Computed values

ScGaAl [P-6m2], Zn substituting for Ga, 1 in 12 / r²SCAN / ΔE_sub: 0.12 eV
W3Zr3N4 [C2] / r2SCAN+SOC / density of states within about 0.4 eV of the Fermi energy: 0.426 states/eV per atom
tellurium (Te) [Pm-3m] / r2SCAN+SOC / theoretical bandgap energy: 0.00 eV; vs experiment: Te (helical chains): band gap = 0.33 eV
B2 CoAl [Pm-3m], Mn substituting for Al, 12.5% Mn / PBEsol+DMFT / largest long-lived d-shell local moment in the paramagnetic state: 3.330 Bohr magnetons / max. instantaneous d moment: 3.526 Bohr magnetons
CrMgRbF6 [P312], Ni substitutional on Cr, 1 of 6 replaced / PBEsol (remark: doubtful: the moment doesn't fit the electron count, so bands are partly filled on this k-mesh) / total spin moment ms of the cell: 16.59 Bohr magnetons / maximum atom-resolved spin moment: 2.437 Bohr magnetons
ReCsF6 [R-3] / M05-2X (remark: doubtful) / theoretical maximum gap around the Fermi energy: 6.045 eV
Ni4PtFe3 [I4/mmm], Ga substitutional on Pt, 1 of 4 replaced / r²SCAN / density of states within about 0.4 eV of the Fermi energy: 0.616 states/eV per atom / spin polarisation near the Fermi level: -55.14 % / total spin moment ms of the cell: 48.14 Bohr magnetons / maximum atom-resolved spin moment: 3.105 Bohr magnetons
Al2AuTi3 (010) [Cmmm], 11.7 Å thin film / PBEsol / density of states within about 0.2 eV of the Fermi energy: 1.259 states/eV per atom